First-principles data

Task: estimate the GGA-PBE result for orthorhombic GaAl₂P₃ (gallium aluminum phosphide) (Imm2, no. 44).
Answer: theoretical smallest direct gap 1.948 eV